DFT results

At the DFT-PBE level, monoclinic In5AlN3As3 [Cm] shows a theoretical bandgap energy of 0.00 eV.

At the DFT-PBEsol level, rhombohedral ordered Ta0.4Nb0.6N [R-3m] (20 GPa) shows a theoretical bandgap energy of 0.00 eV.

According to HSE06@PBE, CsInCl4 [P42/nmc] (-0.75% biaxial strain in the (001) plane) has a theoretical bandgap energy of 5.21 eV.

At the WC level, InGa3Sb4 [P-43m] (-2.25% biaxial strain in the (111) plane) shows a theoretical bandgap energy of 0.00 eV. When unstrained Ga0.75In0.25Sb (alloy, F-43m) is measured, the band gap is 0.5 eV (polycrystal, 300 K, electrical and optical).

According to GFN1-xTB (tight binding), w-BN [P63mc] (-1% uniaxial strain along [1-100]) has a theoretical bandgap energy of 9.62 eV. Experimentally, unstrained BN (hexagonal, P63/mmc) has a band gap of 6.4 eV (approximate).

At the PBE+D3(BJ) level, orthorhombic Si2GeO6 [C222] shows a theoretical bandgap energy of 4.78 eV.

At the DFT (LDA) level, cubic CeYAl4 [F-43m] shows a theoretical bandgap energy of 0.00 eV.

According to RPBE, BaSrF4 [P4/nmm] (+0.5% biaxial strain in the (001) plane) has a theoretical bandgap energy of 7.15 eV.

At the GW (G0W0@PBE) level, monoclinic NaOH (-2% [100] uniaxial strain) shows a theoretical bandgap energy of 5.65 eV.

At the PBE+D3 level, Al4PAs3 [Pc] shows a theoretical bandgap energy of 1.50 eV.

According to DFT-PBEsol, orthorhombic Ge2N2O [Cmc2_1] (+1% biaxial (001) strain at constant perpendicular cell length) has a theoretical bandgap energy of 2.68 eV.

At the B3LYP level, tetragonal Li4AgBr5 [I4/mmm] shows a theoretical bandgap energy of 3.32 eV.

At the DFT-r2SCAN level, monoclinic LaTaO4 [P2_1/c] shows a theoretical bandgap energy of 3.24 eV.

According to DFT-HSE06, RuWO5 [P4/mmm] has a theoretical bandgap energy of 0.00 eV.

At the PBE0@PBE level, monoclinic Tl3AsSe2S [Cm] shows a theoretical bandgap energy of 2.13 eV.

At the optB88-vdW level, zinc blende SiC shows a theoretical bandgap energy of 1.79 eV. When SiC (F-43m) is measured, the band gap is 2.39 eV (3C, 298 K).

At the GLLB-SC level, alpha-AlF3 [R-3c] (+0.75% shear strain between [1-100] and [11-20]) shows a theoretical bandgap energy of 13.52 eV. Experiment gives unstrained AlF3 (R-3c) a band gap of 11.0 eV (approximate value).

According to DFT-HSE06, tetragonal Sr2ScNbO6 [P4/mmm] has a theoretical bandgap energy of 1.89 eV.

At the HSE06@PBE level, monoclinic SnSi5Ge6 [Cm] (-2.4% [100] uniaxial strain) shows a theoretical bandgap energy of 0.59 eV.

At the GW (G0W0@LDA) level, tetragonal ordered Sc0.5Al0.5N [P4/mmm] shows a theoretical bandgap energy of 1.73 eV.

According to rSCAN, CsRbZrF6 [P-3m1] (-1.5% uniaxial strain along [1-100]) has a theoretical bandgap energy of 7.68 eV.

According to HSE06@PBE, monoclinic AlNbO4 [C2/m] (+1.8% shear strain between [001] and [010]) has a theoretical bandgap energy of 5.68 eV.

At the PBEsol+SOC level, rhombohedral MoRu11 [R32] shows a theoretical bandgap energy of 0.00 eV.

According to GW (G0W0@PBE), Mo4S4Se3Te [Pm] has a theoretical bandgap energy of 1.12 eV.

At the RPBE+SOC level, tetragonal ScPbSe2I [I-4m2] (constrained to the ScSnSe2I lattice) shows a theoretical bandgap energy of 0.49 eV.

According to rVV10, orthorhombic AlB2N3 [Fmm2] (2 GPa) has a theoretical bandgap energy of 2.72 eV.

At the mBJ level, monoclinic Y2Sc2AlInN6 [P2/m] (ε_biax = -3% in the (001) plane) shows a theoretical bandgap energy of 1.40 eV.

According to HSEsol, ScInGa2O6 [R3] (-0.75% biaxial strain in the (0001) plane) has a theoretical bandgap energy of 4.56 eV.

According to DFT-PBE, 4H-ZnS [P6_3mc] has a theoretical bandgap energy of 2.04 eV. In experiments on ZnS (P63mc), the band gap is 3.85 eV (4H).

According to DFT-r2SCAN, hexagonal CaReH9 [P6_3/mmc] has a theoretical bandgap energy of 3.72 eV.

At the HSE06@PBE level, monoclinic Ga8Te3Se3S2 [Cm] (+4.5% [010] uniaxial strain) shows a theoretical bandgap energy of 0.87 eV.

At the HSE06@PBE level, monoclinic GeSiN2O [Cm] (-3% [010] uniaxial strain) shows a theoretical bandgap energy of 4.93 eV.